{"formula": "tetragonal IrLaP", "sg": "I41md, No. 109", "case": "-0.75% (110) biaxial strain", "xc": "r²SCAN", "lowest optical phonon frequency at Γ (imaginary shown as negative) [1/cm]": 80.97}
{"formula": "LaAgZnAs2", "sg": "P3m1", "case": "+5.4% shear strain between [1-100] and [0001]", "xc": "GGA-PBE", "lowest optical phonon frequency at Γ (imaginary shown as negative) [1/cm]": 62.38}
{"formula": "trigonal ordered GaTe0.5Se0.5", "sg": "P-3m1, No. 164", "case": "uniaxial strain ∥ [1-100]: -0.75%", "xc": "PBE+D3(BJ)", "lowest optical phonon frequency at Γ (imaginary shown as negative) [1/cm]": 19.39}
{"formula": "trigonal CaGaGeH", "sg": "P3m1, No. 156", "case": "+2% (0001) biaxial strain", "xc": "PET-OMAD-S (machine-learned potential)", "lowest optical phonon frequency at Γ (imaginary shown as negative) [1/cm]": 141.1}